Simulation summary

Within r²SCAN+rVV10, the (010) surface of CuCrO4 in P-1 is found to have an adsorption energy of H2O calculated with this run's functional of -0.71 eV.
Within HSE06, KSrCaNF2 in R3m is found to have a computed band-gap energy of 2.72 eV.
Pd2ZnAl in I4/mmm was studied in r²SCAN, where its cell volume per atom equals 14.1 Å^3/atom.
CuHfF7 in P21 was studied in r²SCAN+rVV10, where its net magnetization equals 0.00 μB per atom.
Within r²SCAN, Sr8Hf3Ge5O24 in Pm-3m is found to have a ΔH_f of -2.92 eV per atom.
Within r²SCAN, K7AsTeS(10-10) in P63mc (remark: on (10−10), N next to K, H to As) is found to have a r2SCAN energy of NH3 fragments coadsorbed on neighboring sites of -0.57 eV.
Within r²SCAN, Rb2SnP2(010) in Ibam is found to have a surface energy per unit area of 0.20 J/m².
Within r²SCAN, ScRhTe(20-23) in P63mc is found to have a surface energy per unit area of 0.89 J/m².
GaAl4Cr2V5O18(001) in P-1 was studied in r²SCAN, where its ionization potential (IP) equals 3.79 eV.
(NH4)3NaSn4F12 in P1 was studied in r²SCAN, where its theoretical density equals 3.38 g/cm³, its energy relative to competing phases equals 14 meV per atom and its atomisation energy per atom equals 3.71 eV per atom.
Within HSE06, YIrO3 in R-3 is found to have a net magnetization of 0.00 μB per atom.
Within r²SCAN+rVV10, AuIn3P2Te2 in P-4m2 is found to have a computed band-gap energy of 0.00 eV.